DFT results

We ran DFT (r2SCAN) on Ag7Zn5In (Imm2) and found that its unscreened plasma energy of free electrons is 5.83 eV, its least unscreened plasma energy over polarisations is 5.68 eV, its lowest plasmon is 8.39 eV, its plasmonic quality −ε1/ε2 at 633 nm is 1.2, its sunlight absorbed by an opaque piece is 21 % and its daylight through a 10 nm film is 19 %.

We ran DFT (r2SCAN) on Ba4YbRu3O12 (Cm) and found that its formation energy is -2.35 eV per atom.

When Na4CP2O7·2H2O (P-4) is calculated with r²SCAN+rVV10, the gap slope with pressure is -4.9 meV/GPa, the calculated gap slope with log volume is 0.21 eV, the calculated least direct gap slope with log volume is 0.25 eV and the hydrostatic bulk modulus is 41.6 GPa.

When B2 TiCo is calculated with DFT (r2SCAN), the nearest neighbours (Ti–Co) is 2.59 Å.

We ran r²SCAN + SOC on ethylene glycol (C2H6O2) and found that its r2SCAN gap with the coupling is 6.21 eV.

When HfAgZn (P4/nmm) is calculated with DFT (r2SCAN), the states at Fermi level with spin-orbit coupling is 0.45 per eV per atom.

When SrMgCuSi2 (I-4m2) is calculated with DFT (r2SCAN), the resistivity times mean free path along worst axis is 22.8 ×10⁻¹⁶ Ω m².

When Tl3Cd2I7 (Pbam) is calculated with r²SCAN+rVV10, the shear modulus is 7.9 GPa, the Young's modulus is 20.6 GPa, the Poisson ratio is 0.30, the density is 6.30 g/cm³, the hydrostatic bulk modulus is 16.9 GPa and the universal anisotropy index is 0.36.

When Zr2CuGe (P2_1/m) is calculated with DFT (r2SCAN), the mean Bader charge (Zr) is 1.43 e, the mean Bader charge (Cu) is -1.31 e and the mean Bader charge (Ge) is -1.55 e.

We ran r²SCAN+rVV10 on BaSrAu2Bi2 (P-3m1) and found that its formation energy is -0.88 eV per atom.

We ran r²SCAN+rVV10 on TaNiSe5 (Cmcm) and found that its nearest neighbours (Ni–Se) is 2.37 Å and its nearest neighbours (Ta–Se) is 2.61 Å.

When SrPtZn4 (P-6m2) is calculated with DFT (r2SCAN), the width of hyperbolic range is 0.00 eV and the mean interband ε2 from 800 to 2500 nm is 39.

When C5H8O4 (C2/c) is calculated with r²SCAN + SOC, the valence spin splitting is 0.00 meV, the valence spin splitting coefficient α is 0.00 eV Å, the conduction spin splitting is 0.00 meV and the conduction spin splitting coefficient α is 0.00 eV Å.

When CaMg2P2 (P-3m1) is calculated with DFT (r2SCAN), the distance to the next valence band is 0.05 eV.

When EuY2TaO7 (Cmcm) is calculated with DFT (r2SCAN), the hole mass (along c) is 1.4 m_e, the hole mass (along b) is 5.1 m_e and the hole mass (along a) is 6.0 m_e.

When Ba4AuIn (C2/c) is calculated with DFT (r2SCAN), the electrons per atom (filled shells, Ba 5p) is 6.0, the band centre from the Fermi level (filled shells, Ba 5p) is -14.52 eV, the electrons per atom (filled shells, Au 5d) is 9.8, the band centre from the Fermi level (filled shells, Au 5d) is -4.64 eV, the electrons per atom (filled shells, In 5s) is 1.7 and the band centre from the Fermi level (filled shells, In 5s) is -4.92 eV.